[HISS] WMo2Se2Te4 [P3m1], (0001) biaxial strain, ε = -1%: computed band gap = 0.99 eV
[MACE-MPA-0 (machine-learned potential)] ordered Nb2W0.5Mo0.5 [P-3m1]: lowest optical phonon at the zone centre (negative if imaginary) = 133.8 cm⁻¹
[TASK] SnTiSiGeO7 [P1], on the lattice of SnHfSiGeO7: computed smallest direct gap = 2.299 eV
[DFT (PBEsol)] Y2LuRu2In [I4/mmm]: bulk modulus = 96 GPa
[BLYP] FeAuNi [I4mm]: net magnetic moment = 1.12 μB per atom
[SCAN] hexagonal WC: computed band gap = 0.00 eV [expt.: band gap 0 eV (a metal, no gap)]
[r²SCAN+rVV10] Hf2ZrS3Te3 [P3m1]: density = 6.470 g/cm³, mean distance to the nearest neighbour = 2.701 Å, lattice constant a = 3.785 Å, lattice constant c = 19.18 Å, mean distance from the Zr site to its 6 nearest neighbours = 2.730 Å
[hybrid DFT (HSE06)] ordered CuIn0.5Ga0.5Se2 [I-4], uniaxial strain ∥ [110]: +2%, transverse dimensions constant: computed smallest direct gap = 1.013 eV
[DFT (PBEsol)] MgMoCu2 [P4/mmm]: bulk modulus = 133 GPa
[DFT (PBEsol)] AgInSn2 [P4/mmm]: formation energy = 0.00 eV per atom
[PET-OMAD-S (machine-learned potential)] ordered K2PbSTe0.5Se0.5 [Pm]: formation energy = -0.86 eV per atom
[HSE03] Mg2ZnO3 [I4/mmm], at 4 GPa: computed band gap = 4.15 eV
[DFT (r2SCAN)] SnC [P3m1], (0001)-plane biaxial strain: +2.4%, cell clamped out of plane: energy relative to the unstrained cell = 19.44 meV/atom, mean in-plane stress, positive in tension = 7.628 GPa
[hybrid DFT (HSE06)] VRh [Cmmm], (100)-plane biaxial strain: +4.5%, cell clamped out of plane: lowest optical phonon at the zone centre (negative if imaginary) = 128.0 cm⁻¹
[GW (G0W0 from r²SCAN)] RbNa2SbSeS3 [Cm], in the unit cell of CsNa2SbSeS3: computed smallest direct gap = 4.184 eV
[AM05] Na2PbSnCl6 [R3]: computed band gap = 3.01 eV